Simulation summary

According to r2SCAN, gallium substituting for silicon (Ga_Si) in MnP-type PtSi (dopant: Ga, 6.25%) has a mean density of states in a window of roughly ±0.4 eV centred on E_F of 0.220 states/eV per atom.

At the LDA level, Co4NiSi10 (I4/mmm) shows a mean density of states in a window of roughly ±0.4 eV centred on E_F of 0.298 states/eV per atom.

According to HSE06, LaNi4Zn8 (C2/m) has a mean density of states in a window of roughly ±0.4 eV centred on E_F of 0.433 states/eV per atom.

At the SCAN level, a neutral zinc-on-palladium antisite (Zn_Pd) (next to 4 Cu, 6 Pd and 4 Zn) in CuPd3Zn2 (P4/mmm) (24-atom supercell) shows a mean density of states in a window of roughly ±0.4 eV centred on E_F of 0.320 states/eV per atom.

At the PBEsol level, a neutral missing silicon atom (V_Si) in PtSiTi (P63mc) (36-atom supercell) shows a mean density of states in a window of roughly ±0.4 eV centred on E_F of 0.538 states/eV per atom.

At the r2SCAN level, a neutral missing aluminum atom (V_Al) in Al2NTi6 (Fm-3m) (36-atom supercell) shows a mean density of states in a window of roughly ±0.4 eV centred on E_F of 1.028 states/eV per atom.

According to HISS, gallium substituting for germanium (Ga_Ge) in GeMn2Ni3 (R-3m) (sublattice concentration 1/4) has a mean density of states in a window of roughly ±0.4 eV centred on E_F of 0.293 states/eV per atom, a degree of spin polarisation around E_F of -19.96 %, a total spin magnetic moment of the cell of 40.25 Bohr magnetons and a largest atomic spin magnetic moment of 4.443 Bohr magnetons.

According to OFR2, a neutral missing hafnium atom (V_Hf) (site 1 of 3) in CHf3N6Zr4 (P1) (28-atom supercell) has a mean density of states in a window of roughly ±0.4 eV centred on E_F of 0.253 states/eV per atom.

At the LDA level, Pb substituting for W (site 2 of 2) in Ti3Nb2W2N7 (P3m1) (12.5% Pb) shows a mean density of states in a window of roughly ±0.4 eV centred on E_F of 0.409 states/eV per atom.

According to r2SCAN, tungsten substituting for zirconium (W_Zr) in SZr (P4/nmm) (dopant: W, 25%) (remark: doubtful: the average over energy may be far from the value at the Fermi level itself, and can even change the other way) has a mean density of states in a window of roughly ±0.4 eV centred on E_F of 0.580 states/eV per atom.

According to PBEsol, antimony substituting for lead (Sb_Pb) (6-fold site) in shandite-type Pb2Rh3S2 (sublattice concentration 1/8) (remark: doubtful: the average over energy may be far from the value at the Fermi level itself, and can even change the other way) has a mean density of states in a window of roughly ±0.4 eV centred on E_F of 0.522 states/eV per atom.

At the PBEsol level, tellurium substituting for phosphorus (Te_P) (6-fold site) in HfP2Sr (R3m) (sublattice concentration 1/14) shows a mean density of states in a window of roughly ±0.4 eV centred on E_F of 0.219 states/eV per atom.

At the LDA level, a neutral missing neptunium atom (V_Np) in CuNpOP (P4/nmm) (32-atom supercell) shows a mean density of states in a window of roughly ±0.4 eV centred on E_F of 1.118 states/eV per atom, a degree of spin polarisation around E_F of 84.64 %, a total spin magnetic moment of the cell of 18.07 Bohr magnetons and a largest atomic spin magnetic moment of 2.336 Bohr magnetons.

At the rVV10 level, niobium substituting for antimony (Nb_Sb) (site 2 of 4) in Sb8Te3 (R-3m) (dopant: Nb, 4.17%) shows a mean density of states in a window of roughly ±0.4 eV centred on E_F of 0.368 states/eV per atom.

At the HSE03 level, a neutral missing boron atom (V_B) in BMgPdRh2 (P4/mmm) (30-atom supercell) shows a mean density of states in a window of roughly ±0.4 eV centred on E_F of 0.726 states/eV per atom.

At the vdW-DF-cx level, La substituting for Hf (site 1 of 2) in Hf4TaSe10 (P-1) (1 in 8) shows a mean density of states in a window of roughly ±0.4 eV centred on E_F of 0.242 states/eV per atom.

At the HSE12s level, a neutral Zn vacancy in CuZn2Al (I4/mmm) (36-atom cell) shows a mean density of states in a window of roughly ±0.4 eV centred on E_F of 0.284 states/eV per atom.

According to r2SCAN+rVV10, SnY6Zn5 (C2/m) has a mean density of states in a window of roughly ±0.4 eV centred on E_F of 0.658 states/eV per atom.

At the HISS level, sodium substituting for silicon (Na_Si) in SiZr2 (I4/mcm) (dopant: Na, 6.25%) shows a mean density of states in a window of roughly ±0.4 eV centred on E_F of 0.360 states/eV per atom.

According to PBEsol, chlorine substituting for carbon (Cl_C) (site 3 of 3) in C5Hf4Ti4 (R3m) (sublattice concentration 1/10) has a mean density of states in a window of roughly ±0.4 eV centred on E_F of 0.429 states/eV per atom.

According to PBEsol, CoGa4La2Ru3 (C222) (remark: doubtful: the average over energy may be far from the value at the Fermi level itself, and can even change the other way) has a mean density of states in a window of roughly ±0.4 eV centred on E_F of 0.736 states/eV per atom.

According to MVS, indium substituting for zinc (In_Zn) in Hf3OZn (Cmcm) (sublattice concentration 1/6) has a mean density of states in a window of roughly ±0.4 eV centred on E_F of 0.456 states/eV per atom.

According to PBEsol, AgGa6 (P4/mmm) has a mean density of states in a window of roughly ±0.4 eV centred on E_F of 0.362 states/eV per atom.

At the HSE06 level, Au2CuTa3Zn6 (Cmmm) shows a mean density of states in a window of roughly ±0.4 eV centred on E_F of 0.301 states/eV per atom and an energy relative to the composition-weighted average of TaCuZn2 and TaAuZn2 in their P4/mmm forms of -9.452 meV atom⁻¹.